crystal  space group  functional  equilibrium volume predicted by a machine-learned interatomic potential [Å3/atom]  MLIP formation energy (MLIP-relaxed structures) [eV per atom]  ΔE_MLIP vs. competing phases (all phases MLIP-relaxed) [meV atom⁻¹]
TiSrTeO5  P21/c, monoclinic  the learned potential PET-MAD, at its own relaxed structure and not DFT's  14.82  -2.489  84
NaB3  P4/mbm, tetragonal  the learned potential PET-MAD, at its own relaxed structure and not DFT's  9.71  -0.098  -9